Computed values

- LiBC₃ (Cmmm, #65): PBEsol ΔH_f -0.18 eV/atom
- FeSi2 (Fm-3m): PBE ΔH_f -0.26 eV/atom [expt.: FeSi2 (beta-lebanite, Cmce): formation enthalpy = -81.17 kJ/mol]
- tungsten oxytrichloride (WOCl₃) (P4₂/mnm, #136), spin polarisation off: r²SCAN+rVV10 ΔH_f -1.49 eV/atom [expt.: WOCl3 (phase not stated): formation enthalpy = -694.1 kJ/mol (single crystal)]
- K₂Hg₃Ge₂S₈ (C2, #5): PBE ΔH_f -0.55 eV/atom